Simulation summary

crystal  symmetry  functional  wavenumber of the strongest Raman band above 50 cm⁻¹ at the HSE06 level [cm-1]  HSE06 Raman efficiency of the most intense line above 50 cm⁻¹ [10⁻⁹ per cm and steradian]  HSE06 Raman efficiency summed over all non-longitudinal modes above 50 cm⁻¹ [10⁻⁹ per cm and steradian]  integrated intensity of the strongest Raman mode normalized to the total spectral area, calculated with HSE06 [%]  ω_max(Γ) in HSE06 without LO-TO splitting [cm-1]
Zn3Ge7P6  I-43m, No. 217  HSE06  392  2719.2  10701.5  25  392